formula; case; theory; strain energy [meV atom⁻¹]; half-trace of the in-plane stress tensor (compression negative) [GPa]
NaCl-type yttrium monoselenide; (001) biaxial strain, ε = -2.4%; MACE-MPA-0 (machine-learned potential); 19.26; -5.693